DFT results

HSE06 hybrid DFT predicts that Ti migration by the interstitial mechanism in HfSiO4 (I41/amd) (path: the lowest for long-range travel along one line, charge +4) (remark: depends on the cell's size; a rival form or path lies close; not checked against measurements) has a ΔP_min, lowest principal value of the transition-state elastic dipole tensor less the orientational average of the ground-state one (P > 0 for expansion) of -5.3 eV, a ΔP_2 (ΔP_1 ≤ ΔP_2 ≤ ΔP_3), principal values of the saddle-point elastic dipole minus the orientation-averaged ground-state dipole, positive = expansive of -4.7 eV and a ΔP_max, largest principal elastic dipole of the transition state after subtracting the orientation-averaged ground-state dipole (positive for dilatation of the crystal) of 9.1 eV.

DFT (PBEsol) gives Ruᵢ migration in GaP (path: the lowest for long-range travel, charge 0) (remark: not checked against measurements) a ΔP_min, lowest principal value of the transition-state elastic dipole tensor less the orientational average of the ground-state one (P > 0 for expansion) of 2.8 eV, a ΔP_2 (ΔP_1 ≤ ΔP_2 ≤ ΔP_3), principal values of the saddle-point elastic dipole minus the orientation-averaged ground-state dipole, positive = expansive of 5.2 eV and a ΔP_max, largest principal elastic dipole of the transition state after subtracting the orientation-averaged ground-state dipole (positive for dilatation of the crystal) of 6.1 eV.

DFT (PBEsol) gives diffusion of the Re_Ta-Vac_Ta complex in cubic Ta (#229) (path: the lowest for long-range travel) (remark: this method missed its lab check) a ΔP_min, lowest principal value of the transition-state elastic dipole tensor less the orientational average of the ground-state one (P > 0 for expansion) of 0.9 eV, a ΔP_2 (ΔP_1 ≤ ΔP_2 ≤ ΔP_3), principal values of the saddle-point elastic dipole minus the orientation-averaged ground-state dipole, positive = expansive of 1.5 eV and a ΔP_max, largest principal elastic dipole of the transition state after subtracting the orientation-averaged ground-state dipole (positive for dilatation of the crystal) of 1.5 eV.

r2SCAN meta-GGA gives Coᵢ migration in 3C-SiC (#216) (path: the lowest for long-range travel, charge +1) (remark: not checked against measurements) a ΔP_min, lowest principal value of the transition-state elastic dipole tensor less the orientational average of the ground-state one (P > 0 for expansion) of -5.1 eV, a ΔP_2 (ΔP_1 ≤ ΔP_2 ≤ ΔP_3), principal values of the saddle-point elastic dipole minus the orientation-averaged ground-state dipole, positive = expansive of 4.8 eV and a ΔP_max, largest principal elastic dipole of the transition state after subtracting the orientation-averaged ground-state dipole (positive for dilatation of the crystal) of 16.3 eV.

HSE06 hybrid DFT predicts that Mg migration by the interstitial mechanism in zinc-blende AlAs (F-43m) (path: the lowest for long-range travel, charge +2) (remark: not checked against measurements) has a ΔP_min, lowest principal value of the transition-state elastic dipole tensor less the orientational average of the ground-state one (P > 0 for expansion) of -2.0 eV, a ΔP_2 (ΔP_1 ≤ ΔP_2 ≤ ΔP_3), principal values of the saddle-point elastic dipole minus the orientation-averaged ground-state dipole, positive = expansive of 3.1 eV and a ΔP_max, largest principal elastic dipole of the transition state after subtracting the orientation-averaged ground-state dipole (positive for dilatation of the crystal) of 3.1 eV.

r2SCAN meta-GGA predicts that vacancy-mediated vanadium diffusion on the Nb sublattice in Nb (path: the lowest for long-range travel) (remark: an unconfirmed saddle; the same calculation in PBEsol missed its lab check) has a ΔP_min, lowest principal value of the transition-state elastic dipole tensor less the orientational average of the ground-state one (P > 0 for expansion) of -4.0 eV, a ΔP_2 (ΔP_1 ≤ ΔP_2 ≤ ΔP_3), principal values of the saddle-point elastic dipole minus the orientation-averaged ground-state dipole, positive = expansive of 4.7 eV and a ΔP_max, largest principal elastic dipole of the transition state after subtracting the orientation-averaged ground-state dipole (positive for dilatation of the crystal) of 4.7 eV.

DFT (PBEsol) gives Pt migration by the interstitial mechanism in θ-Al2O3 (C2/m) (path: the lowest for long-range travel along one line, charge +2) (remark: a rival form or path lies close; not checked against measurements) a ΔP_min, lowest principal value of the transition-state elastic dipole tensor less the orientational average of the ground-state one (P > 0 for expansion) of -19.3 eV, a ΔP_2 (ΔP_1 ≤ ΔP_2 ≤ ΔP_3), principal values of the saddle-point elastic dipole minus the orientation-averaged ground-state dipole, positive = expansive of -5.2 eV and a ΔP_max, largest principal elastic dipole of the transition state after subtracting the orientation-averaged ground-state dipole (positive for dilatation of the crystal) of 12.3 eV.

r2SCAN meta-GGA gives diffusion of the Nb_Ag-Vac_Ag complex in Ag (path: the lowest for long-range travel) (remark: a rival form or path lies close; the same calculation in PBEsol missed its lab check) a ΔP_min, lowest principal value of the transition-state elastic dipole tensor less the orientational average of the ground-state one (P > 0 for expansion) of -2.7 eV, a ΔP_2 (ΔP_1 ≤ ΔP_2 ≤ ΔP_3), principal values of the saddle-point elastic dipole minus the orientation-averaged ground-state dipole, positive = expansive of 0.9 eV and a ΔP_max, largest principal elastic dipole of the transition state after subtracting the orientation-averaged ground-state dipole (positive for dilatation of the crystal) of 5.3 eV.

DFT (PBEsol) gives Moᵢ migration in quartz-type GeO₂ (path: the lowest for long-range travel along one line, charge +2) (remark: a rival form or path lies close; the supercell may bias an open shell's anisotropy; not checked against measurements) a ΔP_min, lowest principal value of the transition-state elastic dipole tensor less the orientational average of the ground-state one (P > 0 for expansion) of -6.8 eV, a ΔP_2 (ΔP_1 ≤ ΔP_2 ≤ ΔP_3), principal values of the saddle-point elastic dipole minus the orientation-averaged ground-state dipole, positive = expansive of -0.7 eV and a ΔP_max, largest principal elastic dipole of the transition state after subtracting the orientation-averaged ground-state dipole (positive for dilatation of the crystal) of 4.1 eV.

r2SCAN meta-GGA predicts that Cᵢ migration in cubic BAs (path: the lowest for long-range travel, charge -2) (remark: an unconfirmed saddle; not checked against measurements) has a ΔP_min, lowest principal value of the transition-state elastic dipole tensor less the orientational average of the ground-state one (P > 0 for expansion) of -11.0 eV, a ΔP_2 (ΔP_1 ≤ ΔP_2 ≤ ΔP_3), principal values of the saddle-point elastic dipole minus the orientation-averaged ground-state dipole, positive = expansive of 0.0 eV and a ΔP_max, largest principal elastic dipole of the transition state after subtracting the orientation-averaged ground-state dipole (positive for dilatation of the crystal) of 10.4 eV.

HSE06 hybrid DFT predicts that diffusion of the Hf_B-Vac_B complex in zincblende BN (path: the lowest for long-range travel, charge -2) (remark: not checked against measurements) has a ΔP_min, lowest principal value of the transition-state elastic dipole tensor less the orientational average of the ground-state one (P > 0 for expansion) of -24.9 eV, a ΔP_2 (ΔP_1 ≤ ΔP_2 ≤ ΔP_3), principal values of the saddle-point elastic dipole minus the orientation-averaged ground-state dipole, positive = expansive of 5.7 eV and a ΔP_max, largest principal elastic dipole of the transition state after subtracting the orientation-averaged ground-state dipole (positive for dilatation of the crystal) of 26.6 eV.